Zr3BN5 (C2/m) by r²SCAN → V/N 11.8 Å3/atom
Y2Co5Cu2 (No. 166) by r²SCAN → formation energy per atom -0.10 eV atom⁻¹
SrAuSb (No. 187) by r²SCAN+rVV10 → formation energy per atom -0.96 eV atom⁻¹
Bi2CuCoO6 (No. 14) by HSE06+D3 → V/N 12.1 Å3/atom
CuZnNiO3 (No. 8) by r²SCAN+U → density ρ 6.24 g cm⁻³, E_hull (compound itself excluded from the hull) 82 meV atom⁻¹, electronic density of states at the Fermi level N(EF) 0.17 per eV per atom
TaReB4 (10-11) surface (No. 187) by r²SCAN → surface energy σ 3.24 J m⁻²
LaMnAlO4 (No. 107) by r²SCAN+U → V/N 11.8 Å3/atom
NdCoSb2 (P4/nmm) by r²SCAN → density ρ 7.83 g cm⁻³, E_hull (compound itself excluded from the hull) 87 meV atom⁻¹, electronic density of states at the Fermi level N(EF) 0.39 per eV per atom
Na2CdOF2 (No. 139) by r²SCAN+rVV10 → bulk modulus 86 GPa
Tl6Si2O7 (No. 147) by r²SCAN → formation energy per atom -1.71 eV atom⁻¹
GaGe2 (P-3m1) by r²SCAN → V/N 22.1 Å3/atom
MnFeIn2O6 (No. 157) by r²SCAN+U → calculated E_gap 1.00 eV
Sc5PdH4 (P4/mmm) by r²SCAN (remark: the crystal is unstable) → H2 release energy 1.98 eV per molecule
LaF (F-43m) by r²SCAN → calculated E_gap 0.43 eV
PdCu (No. 63) by r²SCAN → density ρ 10.59 g cm⁻³, E_coh 4.08 eV atom⁻¹, electronic density of states at the Fermi level N(EF) 0.372 per eV per atom
V2CrH6 (No. 71) by r²SCAN → largest atom-resolved magnetic moment 2.34 μB, saturation magnetic polarisation Js 0.00 T, magnitude of the spin polarisation P at the Fermi energy 0.00 %
BaLaO2 (No. 6) by r²SCAN (remark: the magnetic order is undecided) → largest atom-resolved magnetic moment 0.10 μB, saturation magnetic polarisation Js 0.01 T, magnitude of the spin polarisation P at the Fermi energy 19 %
V9In2Bi (11-21) surface (No. 165) by r²SCAN → surface energy σ 1.85 J m⁻²
Ca2Bi2(PO4)3Cl (P1) by r²SCAN → formation energy per atom -2.47 eV atom⁻¹
LiCoNi4Ga2 (R-3m) by PBEsol → formation energy per atom -0.25 eV atom⁻¹
Ta6ReAu (No. 200) by r²SCAN → formation energy per atom -0.19 eV atom⁻¹
RbKLiAlH6 (No. 166) by r²SCAN → calculated minimum vertical gap between the valence and conduction bands 3.58 eV
SrCoPdP2 (No. 67) by r²SCAN → magnetic moment 0.28 μB per atom
epsilon1-Cu3Ge (2 0 1) surface (No. 59) by r²SCAN → surface energy σ 1.06 J m⁻²